First-principles data

orthorhombic MnFePtNi9 [Amm2] by PBEsol → volume per atom 11.1 Å³/atom
WVS3Te [Pmn21] by PBE+D3(BJ) → volume per atom 18.7 Å³/atom